Calculated properties

crystal, system, method, d(P–H) of the broken bond in the product [Å], MBO(P···H) for the cleaved bond in the product, "r_Ru–P (new bond, product geometry) [Å]", Mayer bond order (MBO) of the newly formed Ru–P bond in the product, "r_Ru–H (new bond, product geometry) [Å]", Mayer bond order (MBO) of the newly formed Ru–H bond in the product
gas-phase oxidative addition Ru(PhEt) + PH3 → RuH(PhEt)(PH2), PhEt: ethylbenzene, ωB97X-D3(BJ), 2.34, 0.12, 2.13, 1.46, 1.61, 0.82